DFT results

alpha-quartz silicon(IV) oxide [P3$_{2}$21], H–Mg complex (H$_{\mathrm{i}}$–Mg$_{\mathrm{Si}}$), N↑ − N↓ equivalent to 1 μB at q = +2 and 0 μB at q = +1 by DD-r2SCAN (remark: it has rearranged away from the named sites; the same atoms are lower as another defect) → (+2/+1) charge transition level above the VBM 2.19 eV, (+2/+1) charge transition level below the CBM 8.39 eV
rhombohedral YOF [R-3m], P on Y's site by r2SCAN with HSE06 band edges (remark: the host's gap may be too narrow) → (+2/0) charge transition level above the VBM 4.06 eV, (+2/0) charge transition level below the CBM 2.58 eV
molybdenite (molybdenum(IV) sulfide) [P6$_{3}$/mmc], interstitial Li atom by DD-RSH-CAM + a hydrogenic model with r2SCAN's band mass (remark: a lower state may be missing; this method missed its lab check) → (+1/0) charge transition level above the VBM 1.38 eV, (+1/0) charge transition level below the CBM 0.09 eV
Ge (germanium), I at a substitutional site by G₀W₀@r2SCAN + r2SCAN relaxation energies (remark: an unsure finite-size correction; spin-orbit coupling matters here, and is left out; not converged with the cell's size; not checked against measurements) → (+1/0) charge transition level above the VBM 0.61 eV
Se_Sn in free-standing puckered monolayer SnSe by rev-vdW-DF2 (remark: the same atoms are lower as another defect; one charge is never the lowest in HSE06 (negative U); such values missed their lab check) → (+1/0) charge transition level above the VBM 0.06 eV, (+1/0) charge transition level below the CBM 0.95 eV, charge-state transition energy E(+1/0) on the absolute vacuum scale -4.47 eV
monoclinic hafnium dioxide [P2$_{1}$/c], substitutional Ir on the Hf site by G₀W₀@r2SCAN + r2SCAN relaxation energies (remark: spin-orbit coupling matters here, and is left out; less sure for a partly filled d or f shell; the host's gap may be too narrow; not converged with the cell's size; not checked against measurements) → (+1/0) charge transition level above the VBM 1.77 eV, (0/-1) charge transition level above the VBM 2.70 eV, (-1/-3) charge transition level above the VBM 4.55 eV
an extra Ir atom in fluorosilicate glass (SiOF) with 7% F, mean over cells' lowest sites by r2SCAN+rVV10 on r2SCAN geometries (remark: not checked against measurements; the glass is a bond-switching model; inside a band) → (+3/+2) charge transition level above the VBM -0.97 eV
2H-tungsten(IV) sulfide, substitutional Cr on the W site by hybrid DFT (HSE06) (remark: less sure for a partly filled d or f shell; this method missed its lab check) → (0/-1) charge transition level above the VBM 0.90 eV, (0/-1) charge transition level below the CBM 0.69 eV
In-for-Se substitution in a freestanding monolayer of InSe by rev-vdW-DF2 (remark: such values missed their lab check) → (0/-1) charge transition level above the VBM 1.44 eV, (0/-1) charge transition level below the CBM 0.02 eV, charge-state transition energy E(0/-1) on the absolute vacuum scale -4.71 eV
MgO (magnesium monoxide), substitutional Pb on the Mg site by hybrid DFT (HSE06) (remark: spin-orbit coupling matters here, and is left out; a charge may not be stable; the host's gap may be too narrow) → (+2/+1) charge transition level above the VBM 2.89 eV, (+2/+1) charge transition level below the CBM 3.65 eV, (+1/0) charge transition level above the VBM 3.10 eV, (+1/0) charge transition level below the CBM 3.44 eV
wurtzite cadmium(II) selenide, substitutional P on the Cd site by G₀W₀@r2SCAN + r2SCAN+rVV10 relaxation energies (remark: spin-orbit coupling matters here, and is left out; not converged with the cell's size; not checked against measurements) → (+1/0) charge transition level above the VBM 1.79 eV
4H-SiC [P63mc], O on C's site next to a vacancy of Si, in its lowest form at each charge by DD-r2SCAN (remark: not checked against measurements) → (+1/0) charge transition level above the VBM 1.22 eV, pressure dependence of the (+1/0) level above E$_{V}$, d(E$_{T}$ − E$_{V}$)/dP -8 meV/GPa, ∂(E$_{CBM}$ − ε(+1/0))/∂P 11 meV/GPa
fluorite calcium difluoride, substitutional Ge on the Ca site by r2SCAN with HSE06 band edges (remark: a charge may not be stable; an unsure finite-size correction; the host's gap may be too narrow) → (-3/-4) charge transition level above the VBM 9.19 eV, (-3/-4) charge transition level below the CBM 0.26 eV
in-plane S divacancy in free-standing puckered monolayer GeS by rev-vdW-DF2 (remark: such values missed their lab check) → (+2/+1) charge transition level above the VBM -0.58 eV, (+2/+1) charge transition level below the CBM 2.23 eV, charge-state transition energy E(+2/+1) on the absolute vacuum scale -5.73 eV
B-Ta2O5 [C2/c], C on O's site, on the 8f site with 2 Ta neighbours at a mean 1.92 Å by G₀W₀@r2SCAN + r2SCAN relaxation energies (remark: the host's gap is unsure; not converged with the cell's size; not checked against measurements) → (+2/+1) charge transition level above the VBM 3.40 eV
interstitial oxygen in amorphous indium zinc oxide (In:Zn = 2:1), at a site where it rests at charge 0 as a peroxide ion, with O bonded to Zn at 2.03 Å, In at 2.18 Å, Zn at 2.44 Å, and O bonded to Zn at 2.09 Å, In at 2.28 Å, In at 2.56 Å by hybrid DFT (HSE06) (remark: a learned potential made the glass; not checked against measurements, and a related check on crystals missed; one site in one model) → (0/-2) charge transition level above the VBM 1.64 eV